Computed values

Compound & Symmetry & Case & Functional & ¹⁴N Fermi contact hyperfine constant [MHz] & ¹⁴N anisotropic hyperfine constant b (A∥ = a + 2b) [MHz] & ¹⁴N nuclear quadrupole coupling constant [MHz] & Voronoi atomic spin population ρ [electrons] \\
\hline
wurtzite GaN & P63mc & interstitial Ti, charge +2, spin 1, about C3v symmetry, nucleus: N with 4 Ga at 1.91 to 1.95 Å, 4.14 Å from the atom with the most spin, mean of 3 alike & PBEsol on HSE06 geometries & 2.36 & 0.15 & 0.29 & 0.007 \\